| Formula | Space group | Theory | Result |
|---|---|---|---|
| Ba2Au4Ge3As | P-4m2 | r2SCAN | occupation n_4p per Ge atom 3.2; normalized first moment of the occupied Ge 4p projected density of states about EF -2.95 eV; occupation n_4s per As atom 1.9; normalized first moment of the occupied As 4s projected density of states about EF -10.85 eV; occupation n_4p per As atom 3.8; normalized first moment of the occupied As 4p projected density of states about EF -3.41 eV |
| orthorhombic SnO | Pbcm, orthorhombic | r2SCAN+rVV10 | elastic stiffness C11 40.3 GPa; elastic stiffness C12 0.7 GPa; elastic stiffness C13 8.0 GPa; elastic stiffness C22 74.7 GPa; elastic stiffness C23 29.9 GPa; elastic stiffness C33 112 GPa |
| monoclinic CrSbS2 | P21/m, monoclinic | r2SCAN | D_calc 4.68 g/cc |
| orthorhombic Y2Pd4Al5 | Fmmm, orthorhombic | r2SCAN | shear modulus μ 60.5 GPa; E-modulus 154 GPa; Poisson's ratio 0.27; D_calc 6.11 g/cc; hydrostatic bulk modulus 114 GPa; AU 0.11 |
| NiP3O9 | Pbcm | r2SCAN+U | mean Ni Bader volume 7.4 Å^3; mean P Bader volume 2.9 Å^3; mean O Bader volume 15.9 Å^3 |
| tetragonal LaNi2Cu9 | I41/amd, tetragonal | r2SCAN | unscreened Drude plasma energy 3.42 eV; unscreened plasma energy (minimum over polarisation directions) 3.29 eV; position of the lowest plasmon resonance 10.27 eV; plasmonic figure of merit −ε′/ε″ at 633 nm 0.43; αs (opaque sample) 34 %; light transmittance τv of a 10 nm layer 24 % |
| trigonal CaAl2C2 | P-3m1, trigonal | r2SCAN | electron effective mass in the ab plane 0.29 m₀; conduction-band effective mass along c 1.7 m₀ |
| tetragonal HfNi2Si3 | I4/mmm, tetragonal | r2SCAN | calculated Eg^SOC 0.00 eV |
| tetragonal MgFe2CoC | P4/mmm, tetragonal | r2SCAN | net magnetic moment μ 0.0 μB per atom |
| triclinic C19H15FO2 | P-1, triclinic | r2SCAN+rVV10 | mean C Bader volume 10.2 Å^3; mean H Bader volume 6.1 Å^3; mean O Bader volume 17.5 Å^3; mean F Bader volume 15.2 Å^3 |
| cubic Zr3Zn3C | Fd-3m, cubic | r2SCAN | occupation n_4d per Zr atom 3.2; normalized first moment of the occupied Zr 4d projected density of states about EF -2.15 eV; occupation n_3d per Zn atom 9.9; normalized first moment of the occupied Zn 3d projected density of states about EF -7.32 eV; occupation n_2p per C atom 3.3; normalized first moment of the occupied C 2p projected density of states about EF -3.24 eV |
| tetragonal K2YbMgP2 | P-4m2, tetragonal | r2SCAN+rVV10 | Mg–P nearest-neighbor distance 2.73 Å; Yb–P nearest-neighbor distance 2.73 Å; K–P nearest-neighbor distance 3.33 Å |